| Compound | Space group | Method | Remark | Result |
|---|---|---|---|---|
| Ti₂CuAl₅ | P4/mmm | PBEsol | without LO-TO splitting | ω_max(Γ) 352 1/cm |
| Nb2RuAl3 | P63/mmc | PBEsol | - | room-temperature resistivity 41.7 micro-ohm cm |